Simulation summary

Calculations on FeB-type hafnium monosilicide (No. 62) (+2.4% biaxial strain in the (100) plane) with DFT-PBEsol yield a d_max from Si to its first coordination shell of 2.867 Å and a lattice strain Δd/d0 of the (100) planes of -1.921 %.